Calculations on the K<sub>2</sub>RbCl<sub>3</sub>(110) surface (space group I4/mmm, #139) (6.3 Å thick film) with HSE06@PBE yield an electron affinity χ of 1.04 eV.
Calculations on the wolframite-type scandium tantalate(001) surface (10.3 Å thick film) with RPBE yield an ionisation energy of 6.41 eV.